* cadmium telluride in F$\bar{4}$3m, no. 216, interstitial Ag at the Cd core of the 30° Shockley partial, Burgers vector 1/6⟨112⟩, line along ⟨110⟩, glide plane (111), core structure: glide set, unreconstructed, one defect per 18.5 Å of line: r2SCAN meta-GGA nearest-neighbour distance of Ag in the bulk, charge state +1 2.89 Å, Löwdin partial charge of Ag in the bulk for the +1 charge state 0.49 e